Simulation summary

a NbYAsO(100) slab [P4/nmm] (7.9 Å film) was studied in DFT-PBEsol, where its electronic density of states near the Fermi level (within about 0.2 eV) equals 0.531 states/eV per atom. Within DFT-HSE06, an AgNaC₂(110) slab [P4/mmm] (15.8 Å film) is found to have an ionisation energy of 5.95 eV. Within DFT-r2SCAN, a neutral missing Ca atom (V_Ca) in Pt₃CaP [Pm] (30-atom cell) is found to have a mean outward NN displacement Δr around the defect of -0.039 Å and a maximum host-atom displacement of 0.207 Å. a ZnCdSe₂(100) slab [Pmn2₁] (8.2 Å film) was studied in rev-vdW-DF2 (remark: doubtful: it includes the strain energy of another functional's geometry), where its surface energy equals 0.37 J m⁻². Rh on the Pt site (Rh_Pt) in PtSSe [R-3m] (1 in 8) was studied in rVV10, where its electronic density of states near the Fermi level (within about 0.4 eV) equals 0.202 states/eV per atom. Within MACE-MPA-0 (machine-learned potential), a RhTi₂N(11-20) slab [R-3m] (5.8 Å film) is found to have a surface energy of 2.18 J m⁻². Within DFT (LDA), a nanosheet of CdVI₄ [C2/m] (1 layer) is found to have an ionisation energy of 4.79 eV. Within DFT-PBEsol, SnMg₄GeO₈ [Cm] is found to have an electron band mass of 0.31 mₑ. Ta on the Ti site (Ta_Ti) in TiSi₂ [P3₂12] (1 in 9) was studied in r2SCAN+rVV10, where its electronic density of states near the Fermi level (within about 0.4 eV) equals 0.352 states/eV per atom. As on the Se site (As_Se) (next to 4 Cd) in Cd₄BeSe₅ [I-4] (1 in 15) was studied in DFT (LDA) (remark: doubtful: the moment doesn't fit the electron count, so bands are partly filled on this k-mesh), where its calculated largest gap near E_F equals 0.566 eV and its calculated electronic gap between occupied and empty levels equals 0.000 eV. Within DFT-r2SCAN, an Ag substitutional (Ag_Ti) (14-fold site) in omega-Ti (1 in 36) is found to have a unit cell dimension a of 4.569 Å, a lattice parameter c of 2.813 Å, an average bond length at the dopant site (14 nearest neighbors) of 2.981 Å and a change in average atomic volume of -0.375 %. Within SG4, a neutral missing Mo atom (V_Mo) (site 1 of 3) in Mo₅WTa₄ [P4/mmm] (40-atom cell) is found to have an electronic density of states near the Fermi level (within about 0.4 eV) of 0.669 states/eV per atom.